Computed values

* in-plane Ti diffusion at the Cu(111)/TiN(111) coincidence interface (N-terminated TiN), 4:3 lattice match, 30° rotation, strains of -2.4% and -2.4% in TiN: r2SCAN (remark: this method missed its lab check; an idealized interface) Ti–V pair migration energy along [$\bar{1}$01] (Cu sites) 1.85 eV, Ti–V pair migration energy along [1$\bar{2}$1] (Cu sites) 1.85 eV
* reconstructed F-terminated a-HfO$_2$ surface, recoil ejection of HfF from the surface, 17.19 eV recoil of HfF as a whole along the outward surface normal, 2 Hf-O and 3 Hf-F bonds to the surface, Hf 1.90 Å below the highest atom, 1.19 nm² cell, 0 K, single trajectory, departing fragment = kicked atoms plus any ligands still attached, minus any atoms that broke away: r2SCAN molecular dynamics (remark: a learned potential made the glass) retarding force on the leaving fragment at 14.19 fs 5.96 eV/Å, retarding force on the leaving fragment at 26.34 fs 8.30 eV/Å, retarding force on the leaving fragment at 42.59 fs 8.88 eV/Å, retarding force on the leaving fragment at 65.9 fs 4.51 eV/Å, retarding force on the leaving fragment at 94.03 fs 2.34 eV/Å, retarding force on the leaving fragment at 129.9 fs 1.78 eV/Å
* O-modified Al(111) (10.9 O nm⁻² added to the bare surface), recoil ejection of Al from the surface, single MD trajectory, 9.519 eV outward normal recoil of Al (9 Al-Al, 3 Al-O surface bonds, depth 0.68 Å below the top atom), cell area 0.83 nm², 0 K: r2SCAN molecular dynamics increase in potential energy at t = 55.05 fs 6.05 eV, increase in potential energy at t = 66.6 fs 6.53 eV, increase in potential energy at t = 83.52 fs 6.94 eV, increase in potential energy at t = 104.52 fs 6.83 eV
* bare GeO$_2$ rutile (110), etch step *GeF3 + HF(g) → *GeF3-F + H (on 1 O) (HF splitting its H-F bond; once the site has reacted with 3 HF), cell area 1.07 nm²: r2SCAN+rVV10 (remark: sensitive to the slab's thickness) calculated E$_{gap}$ (thin slab, incl. surface states, before reaction) 2.25 eV, calculated E$_g$ of the thin slab with adsorbed products, surface states included 2.27 eV
* the reactant complex of the gas-phase protolysis WHCp2I + HI → WCp2I2 + H2, singlet: PBE0-D3(BJ)//ωB97X-D3(BJ) (remark: not checked against measurements) enthalpy relative to the separated reactants at 298 K -27.3 kJ mol⁻¹
* TaB2 (P6/mmm), Si migration by the interstitial mechanism: optB86b-vdW on r2SCAN geometries (remark: not checked against measurements; a lower path may be missing) activation energy for migration within the (001) plane 3.50 eV, upper bound on the migration barrier for three-dimensional diffusion 3.62 eV, transition-state solution energy of Si, highest saddle, vs. elemental bulk Si 11.26 eV, E$_m$ for the direct interstitial mechanism, solute never residing on a host site 0.44 eV
* 2H-MoS2 (P63/mmc) with F on 2.08% of the S sites (7.7×10²⁰ cm⁻³), bulk layered crystal, periodic array of neutral dopants, at the undoped r2SCAN+rVV10 lattice, site symmetry m, no spin-orbit coupling: r2SCAN on r2SCAN+rVV10 geometries (remark: not checked against measurements; another form is close in energy, and other methods may prefer it) separation of the K conduction valley above the conduction band edge in the pristine host 0.065 eV, doped-minus-undoped energy of the conduction valley at K relative to the conduction band edge -0.002 eV
* MgZn$_3$Se$_4$ (#215), $\mathrm{Ir_{Mg}}$, ordered alloy: DD-RSH-CAM closest iridium–selenium distance, charge state 0 2.50 Å, Ir displacement from the ideal lattice site, charge state 0 0.00 Å, closest iridium–selenium distance, charge state -1 2.47 Å, Ir displacement from the ideal lattice site, charge state -1 0.34 Å
* β-gallium oxide, $\mathrm{Li_{Ga}}$-$\mathrm{Zn_{Ga}}$ pair, charge 0, spin 1/2, on the Ga site with 4 O at a mean 1.84 Å and the Ga site with 4 O at a mean 1.84 Å, about C1 symmetry, nucleus: Ga with 4 O at 1.83 to 1.86 Å, 3.2 Å from the atom with the most spin: DD-PBE0 on HSE06 geometries ⁶⁹Ga quadrupole coupling constant -15.4 MHz, net spin within the atom's Voronoi cell -0.003 electrons
* adsorbate-free Pt (111) facet, surface Pt atom (bonded to 9 Pt, and to C of the adsorbate; 0.1 Å above the adsorbate-free surface's top heavy atom; one of 5 alike) beside the adsorbed product of the step Co(C5H5)(CO)* → Co(C5H5)* + CO* (earlier: CoCp(CO)2 dissociates at its bond to CO), 0.94 nm⁻² coverage: r2SCAN on r2SCAN+rVV10 geometries (remark: the program warned about the relaxation's electronic state; the product may have lower forms) net Bader charge of the platinum atom in the ground state 0.03 e, QTAIM charge of Pt in the presence of the core hole, including the hole's charge 0.09 e, spread of the Pt 4f7/2 initial-state shifts across like atoms (highest minus lowest) 0.12 eV
* AbC/BcA-stacked HfSSe over HfS$_2$ (Se, Hf and S planes from the bottom up), stacking listed bottom to top, anions in uppercase, layers strained to a common in-plane lattice constant: LDA (remark: not checked against measurements) vacuum-aligned VBM (upper-side vacuum) -5.705 eV, conduction band edge E$_c$ relative to the vacuum level on the upper side -5.433 eV
* Cl-terminated Si(100)-(2×1) (one Cl per dimer atom), one impact of a neutral 25 eV He atom, at normal incidence onto a 0 K slab, aimed 0.1 Å from the highest Si, flight line 0.75 Å from Cl (height 1.9 Å above the top) and 0.10 Å from Si (at the top): r2SCAN molecular dynamics (remark: not checked against measurements; one trajectory, not a mean) number of the slab's original bonds that stay broken between surviving atoms after relaxing 2, N$_{new}$, new bonds in the slab between remaining atoms after relaxing 0.00
* amorphous phase of GeSe$_2$, reaction Ge-Se + H2O → Ge-OH + H-Se of one molecule with one Ge-Se bond, at the top of the reaction barrier for one typical 2.36 Å bond, first shell of attacked Ge: 4 Se, of departing Se: 2 Ge, starting angle at Se 95°: r2SCAN+rVV10 (remark: a learned potential made the glass; a higher saddle may lie on the way) q$_{Bader}$(attacked Ge) 1.25 e, Bader charge on the leaving Se atom -0.57 e, partial charge (Bader) on the molecule's O -1.21 e, QTAIM charge of the transferred H atom 0.42 e
* IGZO (#10), $\mathrm{Mg_{Zn}}$-$\mathrm{F_{i}}$ pair, ordered cation arrangement, net magnetization 1 μB (q = 0), 0 μB (q = -1): DD-r2SCAN (remark: the same atoms are lower as another defect) (0/−) level relative to the valence band maximum 1.55 eV, (0/−) level's depth below the conduction band minimum 2.53 eV
* Si-site C complexed with F in the vicinity of the interface between SiO$_2$ and basal-plane 4H-SiC, depth 5.8 Å in the 4H-SiC, SiO$_2$ on Si-face (0001), interface 1: HSE06 (remark: one site in one model) net spin moment, q = -1 0.00 μB
* Si-on-Ga substitution near the Si$_3$N$_4$/polar GaN interfaces, at a depth of 3.3 Å in GaN, measured from interface 1 between its Ga face (0001) and Si$_3$N$_4$: TASK (remark: one site in one model; shallow levels aren't counted) lowest-energy charge state over the entire GaN bandgap 1 e
* gallium antimonide, $\mathrm{H_{i}}$, charge +1, C3v symmetry, local vibrational mode: the 2nd highest of 2, a bend or wag of H across its bonds to Sb and Ga, 2-fold degenerate: r2SCAN (remark: less sure, as it changed much with one k-point) harmonic vibrational wavenumber 335 1/cm
* dissociation of adsorbed NH$_2$ into adsorbed NH and H on Rh(100): r2SCAN+rVV10//rev-vdW-DF2 (remark: not checked against measurements) Δ$_r$E for separately adsorbed species -0.25 eV
* sixth transition state in the aqueous cleavage of the Si-N bond of SiF2-NH in the ring SiF2NH(SiH2NH)2 (a cluster model of silicon nitride) by water (helped by H3PO4), 3 further explicit waters, etchant at 1 mol/L, associative path; at this point: H transfer: ωB97M-V/SMD//B3LYP-D4 Si-N Wiberg bond order (bond to the leaving group) 0.62, q$_{IAO}$(central Si) 1.92 e, IAO partial charge of the leaving nitrogen atom -1.08 e
* freestanding 1LG, one impact of a neutral 15 eV Ar atom, incident along the normal, aimed at a point 0.1 Å from the highest C atom, on a line that passes 0.10 Å from C at the top and 1.36 Å from C at the top, slab at 0 K, at the moment of the greatest force on the projectile: RPBE on r2SCAN geometries (remark: not checked against measurements; one trajectory, not a mean) E$_{pot}$ relative to the resting slab plus the isolated projectile 8.73 eV
* (101)-oriented alpha-cristobalite SiO$_2$ with 4.9 Q3 Si-OH surface sites per nm², band of the O-H stretch of OH bonded to Si (one mode per cell) at the reacting site after the step O-HfI3* + H → O-HfI2* + HI (earlier: HfI4 binds at O-H and loses I as HI), 1.6 nm² surface cell: r2SCAN+rVV10 (remark: such values missed their lab check in r2SCAN+rVV10; the product may have lower forms) ω$_{harm}$ 3817 1/cm, anharmonic wavenumber ν̃_anh (Morse approximation) 3631 1/cm, harmonic band position after H → D exchange 2779 1/cm
* CuAl$_2$ (θ phase) (211) twin boundary with Mo on Al sites, solute concentration at the boundary of 1 atom/0.74 nm²: PBEsol (remark: not checked against measurements) impurity segregation energy at the most favourable site with respect to a substitutional lattice site in bulk CuAl$_2$ (negative = exothermic) -0.87 eV
* reaction of adsorbed Si$_3$H$_8$ with adsorbed Br to give adsorbed SiH$_3$SiH$_2$SiH$_2$ and HBr on the Si-terminated hexagonal MoSi$_2$(10$\bar{1}$1) surface: RPBE//rev-vdW-DF2 (remark: not checked against measurements; the surface itself rearranges; a bond is so stretched that an adsorbate may be little more than its pieces) Δ$_r$E for separately adsorbed species 0.57 eV
* amorphous In-Ga oxide (In:Ga = 1:1), O atom (bonded to 1 In and 2 Ga; to 2 In and 2 Ga without the defect; 3.87 Å from the defect) at an O vacancy holding two H (charge +2; as one H on metal and a hydroxyl; the missing O was bonded to 3 In and 1 Ga; nearest metals In at 2.0 Å, In at 2.2 Å, Ga at 2.4 Å, In at 2.8 Å and In at 3.8 Å): HSE06 on r2SCAN geometries (remark: such values missed their lab check; a learned potential made the glass) ¹⁷O NMR quadrupolar coupling parameter C_Q 5.51 MHz
* nickel monoaluminide (#221), $\mathrm{Ru_{Ni}}$, CsCl-type, supercell with 108 lattice sites: r2SCAN Ru Bader charge -3.03 e, d$_{min}$(Ru-Al) 2.51 Å, Ru off-site displacement 0.00 Å, coordination number of Ru 14, relaxation volume ΔV$_{rel}$ 3.6 Å3, isotropic elastic dipole P$_{iso}$ 4.0 eV
* gallium nitride, $\mathrm{Li_{Ga}}$-$\mathrm{O_{N}}$ pair, charge 0, spin 1/2, about Cs symmetry, nucleus: N with 4 Ga at 1.95 Å, 3.0 Å from the atom with the most spin: HSE06 ¹⁴N isotropic hyperfine coupling constant 3.76 MHz, ¹⁴N anisotropic hyperfine constant b (A∥ = a + 2b) 2.61 MHz, ¹⁴N nuclear quadrupole coupling constant 0.33 MHz, asymmetry parameter η 0.26, net spin within the atom's Voronoi cell 0.045 electrons, net s-electron spin within the atom's projector augmented-wave sphere 0.002 electrons
* a-InGaO (In:Ga = 1:2), O atom (bonded to 3 Ga; 3.46 Å from the defect) at an O vacancy (charge 0; the missing O was bonded to 3 Ga; nearest metals Ga at 1.6 Å, Ga at 1.7 Å, Ga at 2.3 Å, Ga at 2.9 Å and Ga at 3.1 Å): r2SCAN (remark: not checked against measurements; a learned potential made the glass; with the core hole its sign may differ) initial-state ΔBE(O 1s) vs. the O mean in the defect-free film -0.03 eV, defect-induced initial-state shift in the O 1s binding energy of the same atom -0.07 eV
* lead telluride (#225), (111) slab, slab thickness 18.9 Å, stepped termination, in-plane cell 4.62 Å × 8.00 Å: r2SCAN (remark: may depend on the slab's thickness; may be a surface state) ionization energy from the highest occupied level 4.30 eV
* P-substituted ZnTe (F-43m, 3.12% P occupancy on the Te site, 5.6×10²⁰ cm⁻³), periodic doping, neutral charge state, lattice vectors held at pristine r2SCAN+rVV10 values, SOC off: LAK on r2SCAN geometries (remark: not checked against measurements) VBM position above E$_F$ 0.156 eV, distance of the Fermi level below the bottom of the conduction band 2.255 eV
* decomposition of adsorbed CHCCH to adsorbed CHC and adsorbed CH on the Ir(100) surface: RPBE//rev-vdW-DF2 (remark: not checked against measurements) Δ$_r$E for separately adsorbed species -0.77 eV
* first-order saddle point on the gas-phase ligand-exchange pathway from WCl$_5$ + GeH$_4$ to WHCl$_4$ + GeH$_3$Cl, on the doublet potential energy surface: ωB97X-D3(BJ) W···Cl separation in the bond undergoing cleavage 2.48 Å, Mayer bond order of the breaking W–Cl bond 0.61, Ge···H separation in the bond undergoing cleavage 1.86 Å, Mayer bond order of the breaking Ge–H bond 0.30, r(W–H) for the bond being formed 1.76 Å, forming-bond W-H Mayer BO 0.59
* m-phase ZrO$_2$ (P21/c) containing strontium at 6.25% and tantalum at 12.5% of all cations, unstressed, disorder represented by a single Zr$_{26}$Ta$_4$Sr$_2$O$_{64}$ quasirandom cell: LDA orientationally averaged static dielectric constant, clamped cell 20.5, lowest principal low-frequency permittivity at constant strain, electronic plus ionic 16.4, intermediate principal static κ at fixed strain 21.5, largest principal low-frequency dielectric constant, clamped (fixed strain) 23.4